According to DFT-HSE06, SrBiRhO6 [P-31c] has a me* (lightest direction) of 1.5 mₑ, a me* (DOS) of 4.7 mₑ, an effective density of states for electrons at room temperature of 2.6e+20 cm⁻³, a mh* of 3.4 mₑ, a minimum hole effective mass over all directions of 2.3 mₑ and a hole DOS mass mdh of 6.8 mₑ. At the r2SCAN+U shifted to the HSE06 gap level, NaSrCeBr6 [P-31c] shows a direct absorption onset at α = 1 μm⁻¹ of 6.15 eV, a calculated absorption edge offset above Eg of 1.32 eV, a direct absorption onset at α = 10 μm⁻¹ of 7.06 eV, an optical absorption coefficient for vertical transitions at a wavelength of 589 nm of 0.00 per μm and an ideal PCE at 0.5 μm absorber thickness (direct transitions only) of 0.0 %. At the DFT-r2SCAN level, Sc3Sn4 [Cmcm] shows an E_f of -0.5 eV/atom. According to DFT-r2SCAN, TaPtCu [Imm2] has a Ta 5d PDOS per atom integrated over occupied states of 4.1, a centroid of the occupied Ta 5d PDOS (EF = 0) of -3.12 eV, a Pt 5d PDOS per atom integrated over occupied states of 8.9, a centroid of the occupied Pt 5d PDOS (EF = 0) of -4.45 eV, a Cu 3d PDOS per atom integrated over occupied states of 9.7 and a centroid of the occupied Cu 3d PDOS (EF = 0) of -3.54 eV. According to DFT-r2SCAN, Y3AuGa3Ge2 [P-62m] has an Y 4d partial density of states at the Fermi level per eV per Y atom of 0.67, an Au 5d partial density of states at the Fermi level per eV per Au atom of 0.21, a Ga 4s partial density of states at the Fermi level per eV per Ga atom of 0.11, a Ga 4p partial density of states at the Fermi level per eV per Ga atom of 0.28, a Ge 4s partial density of states at the Fermi level per eV per Ge atom of 0.041 and a Ge 4p partial density of states at the Fermi level per eV per Ge atom of 0.28. According to r2SCAN+U, CsV3O(PO4)(P2O7)2 [Cm] has an E_f of -2.5 eV/atom. At the r2SCAN+U level, CuAs2O6 [C2/m] shows an average volume per atom of 10 Å^3/atom. According to r2SCAN with spin–orbit coupling, strontium metatantalate (SrTa2O6) [P-31m] has a hole-band spin splitting of 0.00 meV, an α (VB spin splitting) of 0.00 eV Å, an energy separation of the spin-split conduction bands of 0.00 meV and a spin-splitting strength α in the conduction band of 0.00 eV Å. At the r2SCAN shifted to the HSE06 gap level, Na2LiPaS4 [P2/m] shows a long-wavelength refractive index of 2.25, a high-frequency dielectric constant ε∞ of 5.07, a real part of the complex refractive index at 589 nm of 2.39, a birefringence in the long-wavelength limit of 0.240, a 589 nm birefringence of 0.293 and an Abbe number (νd) of 10. According to r2SCAN+rVV10 shifted to the HSE06 gap, Gd(SH)2Br [P21/m] has a principal refractive index at 589 nm (36° from a) of 2.14, a n (λ = 589 nm, E at 23° to c) of 2.20 and a refractive index along the b axis at 589 nm of 2.21. At the DFT-r2SCAN level, Ca4PdAu3 [Pmm2] shows an unscreened plasma frequency of 4.05 eV, a Fermi velocity vF (rms) of 6.20 ×10⁵ m/s, a ρ·λ of 20.2 ×10⁻¹⁶ Ω m², a minimum plasma frequency of 3.33 eV, an ωp,max of 4.92 eV and a resistivity × MFP along the best axis of 14.3 ×10⁻¹⁶ Ω m². According to r2SCAN+rVV10, Rb2GdCl5 [Pnma] has a calculated energy band gap of 4.0 eV.